harmonic phonons (r2SCAN+U, with PBEsol+U's Born charges) predicts that Cu2Mg(PO4)2 [P21/c] has a r2SCAN+U frequency of the lowest zone-center optical mode (imaginary reported as negative) of 71 1/cm, a r2SCAN+U maximum zone-center phonon frequency without the nonanalytic correction of 1129 1/cm, a r2SCAN+U frequency of the lowest cell-doubling zone-boundary phonon (imaginary modes listed as negative) of 45 1/cm, a wavenumber of the largest imaginary mode at the r²SCAN+U level (written as negative, 0 if absent) of 0 1/cm, an upper limit of the r²SCAN+U phonon spectrum of 1191 1/cm and a mean phonon wavenumber at the r²SCAN+U level of 472 1/cm.

r2SCAN, for the best-conducting or the mean polarisation predicts that Zr2GeTe [P63/mmc] (remark: above a zero of ε1 at 0.37 eV that is too damped to count) has a lowest plasmon energy ħω_p (highest-conductivity or averaged polarization) of 17.15 eV.